Crystal	System	Theory	Bader charge on the reacting Ru atom in the transition state [e]	Bader charge on the reacting C atom in the transition state [e]	Bader charge on the reacting H atom in the transition state [e]
clean (0001) facet of Ru	reaction HfCp(NMe2)3 → C11H22HfN3* + H* (by C-H scission; HfCp(NMe2)3 = (cyclopentadienyl)tris(dimethylamido)hafnium) at a full inhibitor layer of acetic acid (bound by AcOH → C2H3O2* + ½ H2; 7.6 per nm²), less one molecule per cell,, surface cell area 1.57 nm²	r2SCAN+rVV10	0.07	0.62	-0.19